Simulation summary

Formula, Case, Method, Remark, Result
bare a-HfO2, "reaction [C6H7N]* + HfCl4 → [C6H7N]·HfCl4* at a full inhibitor layer of aniline (bound by aniline → C6H6N* + H*; 1.7 per nm²), 1.19 nm² cell", r²SCAN+rVV10, an unconfirmed saddle; one patch of a glass that a learned potential made, shorter reacting Hf-N distance at the transition state 2.59 Å; longer of the two Hf-N distances involved in the reaction at the transition state 3.20 Å
methylated amorphous SiO2 with 2.8 × 10¹⁴ Si-CH3/cm² and 1.4 × 10¹⁴ OH/cm² (SiOCH model), "reaction O-H* + AlH3(NMe3) → O-AlH2(NMe3)* + H2 (AlH3(NMe3) = trihydrido(trimethylamine)aluminium) at a full inhibitor layer of (dimethylamino)trimethylsilane (bound by SiMe3(NMe2) + H* → SiC3H9* + C2H7N; 0.7 per nm²), 1.45 nm² cell", ωB97M-V//r²SCAN+rVV10, not checked against measurements; one patch of a glass that a learned potential made; the slab may have a lower form, "TS energy relative to separated reactants 0.96 eV; activation barrier relative to the adsorbed state 1.55 eV; ΔETS, inhibited minus uninhibited surface, each at its best site 1.15 eV; energy of the adsorbed products relative to the separated reactants -0.23 eV; ΔE, separated reactants → separated products -0.30 eV"
bare tungsten(110), "reaction C2H5S2* → C2H5S* + S* at a full inhibitor layer of 1,2-ethanedithiol (bound by ethanedithiol → C2H5S2* + ½ H2; 3.4 per nm²), 1.48 nm² cell", r²SCAN+rVV10, this method missed its lab check on layers' densities and losses, activation barrier 0.22 eV
bare copper(111), "reaction Mn(iPr-amd)2 → Mn(iPr-amd)* + iPr-amd* (Mn(iPr-amd)2 = bis(N,N'-diisopropylacetamidinato)manganese), 1.48 nm² cell, gas at 10 Pa", transition-state theory on optB88-vdW//r²SCAN+rVV10, "r2SCAN+rVV10 missed its lab check on sticking probabilities; crowded by its periodic images; from a constrained structure, not a true saddle; the adsorbed molecule has a nearly broken bond; with estimated vibrations", "lg(k/s⁻¹) for the reaction starting from the adsorbed state, 250 °C 12.8; log10(r_fwd / s⁻¹) per site at 250 °C, reverse reaction neglected 4.1"
clean (100)-oriented TiN surface, "reaction [C4H10O3P]* + Mo(CO)6 → [C4H10O3P]Mo(CO)5* + CO at a full inhibitor layer of butylphosphonic acid (bound by BuPO3H2 → PC4H10O3* + ½ H2; 5.6 per nm²), 1.78 nm² cell, gas at 10 Pa", transition-state theory on r²SCAN+rVV10, "not checked against measurements; from a constrained structure, not a true saddle; with estimated vibrations", "Arrhenius activation energy for reaction from the adsorbed state (250 °C) 7.25 eV; log10(ν / s⁻¹) of the reaction out of the adsorbed state at 250 °C 10.6; lg(k/s⁻¹) for the reaction starting from the adsorbed state, 250 °C -59.2; base-10 logarithm of the reactive sticking coefficient, 250 °C -73.7"
bare ruthenium(0001), "bis(ethylcyclopentadienyl)ruthenium adsorbed on a full inhibitor layer of octylphosphonic acid (bound by OctPO3H2 → PC8H18O3* + ½ H2; 5.7 per nm²), less one molecule per cell,, 1.57 nm² cell, gas at 10 Pa", transition-state theory on r²SCAN+rVV10, not checked against measurements; the reference layer relaxed to a lower form; with estimated vibrations, "log10 θ_mol,eq (fractional, non-reactive) at 250 °C -9.2"